DFT results

An ordered monolayer of the thiol C11H25NS (R-SH → RS* + H*, R = 11-aminoundecyl, H* on a surface anion) on unfunctionalized Cu2O(111) (molecular coverage 3.23 nm⁻², 1 per periodic cell) was studied in r2SCAN+rVV10 on rev-vdW-DF2 geometries (remark: this kind of calculation missed its lab check; such changes were mostly too negative; a non-stoichiometric surface may be more stable; includes a rearrangement of the surface), where its WF shift vs. uncoated substrate (flat-band vacuum-level step) equals -1.11 eV. An ordered monolayer of the amine C6H7N (R-NH2 → RNH2*, R = phenyl) on bare monoclinic HfO2(001) (3.79 molecules per nm², 2 per cell) was studied in optB88-vdW on rev-vdW-DF2 geometries (remark: this kind of calculation missed its lab check; such changes were mostly too negative), where its WF shift vs. uncoated substrate (flat-band vacuum-level step) equals -1.82 eV. Within BEEF-vdW on rev-vdW-DF2 geometries, an ordered monolayer of the carboxylic acid C3H6O2 (R-COOH → RCOO* + ½ H2, R = ethyl) on bare Ru(0001) substrate (molecular coverage 4.54 nm⁻², 2 per periodic cell) (remark: this kind of calculation missed its lab check; such changes were mostly too negative) is found to have a work function shift ΔΦ on coating of -1.47 eV. An ordered monolayer of the sulfonic acid C12H26O3S (R-SO3H → RSO3* + ½ H2, R = dodecyl) on bare Cu(111) substrate (molecular coverage 5.21 nm⁻², 2 per periodic cell) was studied in BEEF-vdW on rev-vdW-DF2 geometries (remark: this kind of calculation missed its lab check; such changes were mostly too negative), where its work function shift ΔΦ on coating equals -0.37 eV. Within r2SCAN+rVV10 on rev-vdW-DF2 geometries, an ordered monolayer of the carboxylic acid C13H26O2 (R-COOH → RCOO* + H*, R = dodecyl, H* on a surface anion) on bare (-111) surface of the monoclinic polymorph of ZrO2 (molecular coverage 4.51 nm⁻², 2 per periodic cell) (remark: this kind of calculation missed its lab check; such changes were mostly too negative) is found to have a WF shift vs. uncoated substrate (flat-band vacuum-level step) of -1.28 eV. Within r2SCAN+rVV10 on rev-vdW-DF2 geometries, an ordered monolayer of the carboxylic acid C11H5F17O2 (R-COOH → RCOO* + H*, R = 1H,1H,2H,2H-perfluorodecyl, H* on a surface anion) on TiO2(101) (anatase, clean surface) (molecular coverage 2.58 nm⁻², 1 per periodic cell) (remark: this kind of calculation missed its lab check; such changes were mostly too negative) is found to have a WF shift vs. uncoated substrate (flat-band vacuum-level step) of -0.55 eV. Within r2SCAN+rVV10 on rev-vdW-DF2 geometries, an ordered monolayer of the thiol C6H5F9S (R-SH → RS* + H*, R = 1H,1H,2H,2H-perfluorohexyl, H* on a surface anion) on bare α-Al2O3(0001) (3.41 molecules per nm², 2 per cell) (remark: this kind of calculation missed its lab check; such changes were mostly too negative) is found to have a WF shift vs. uncoated substrate (flat-band vacuum-level step) of 1.22 eV. Within BEEF-vdW on rev-vdW-DF2 geometries, an ordered monolayer of the carboxylic acid C5H10O2 (R-COOH → RCOO* + ½ H2, R = butyl) on bare Co(0001) substrate (molecular coverage 3.81 nm⁻², 1 per periodic cell) (remark: this kind of calculation missed its lab check; such changes were mostly too negative) is found to have a work function shift ΔΦ on coating of -1.24 eV. An ordered monolayer of the alcohol C8H18O (R-OH → RO* + ½ H2, R = octyl) on bare W(110) (3.54 molecules per nm², 1 per cell) was studied in r2SCAN+rVV10 on rev-vdW-DF2 geometries (remark: this kind of calculation missed its lab check; such changes were mostly too negative), where its work function shift ΔΦ on coating equals -2.01 eV. Within optB88-vdW on rev-vdW-DF2 geometries, an ordered monolayer of the alkyne C6H10 (R-C≡CH → RCC* + ½ H2, R = butyl) on bare Mo(110) substrate (molecular coverage 3.58 nm⁻², 1 per periodic cell) (remark: this kind of calculation missed its lab check; such changes were mostly too negative; noisy by about 0.05 eV) is found to have a work function shift ΔΦ on coating of -0.85 eV. Within optB88-vdW on rev-vdW-DF2 geometries, an ordered monolayer of the alkene C13H27N (Si-H* + R-CH=CH2 → Si-CH2CH2R*, R = 11-aminoundecyl) on Si(100)-(2×1), with one H on each dimer atom (3.38 molecules per nm², 2 per cell) (remark: this kind of calculation missed its lab check; such changes were mostly too negative) is found to have a WF shift vs. uncoated substrate (flat-band vacuum-level step) of -1.38 eV. Within optB88-vdW on rev-vdW-DF2 geometries, an ordered monolayer of the carboxylic acid C7H6O2 (R-COOH → RCOO* + ½ H2, R = phenyl) on unfunctionalized TiN(100) (molecular coverage 4.48 nm⁻², 2 per periodic cell) (remark: this kind of calculation missed its lab check; such changes were mostly too negative; noisy by about 0.05 eV) is found to have a work function shift ΔΦ on coating of -0.16 eV.